With PBE, we obtain for LaRu$_3$Si$_2$ in P6/mmm (-2.4% biaxial strain in the (0001) plane) (remark: doubtful) a density of states within about 0.2 eV of the Fermi energy of 1.042 states/eV per atom.
With PBEsol, we obtain for Ge$_2$O$_6$ScTa in Fm-3m a formation energy per atom of -2.03 eV per atom.
With r2SCAN, we obtain for NbO$_5$V in Cm an electron band mass of 1.56 m₀.
Calculations on GaSb$_2$Sc in P3m1 with PW91 yield a directionally averaged hole effective mass (harmonic mean) of 0.122 m₀.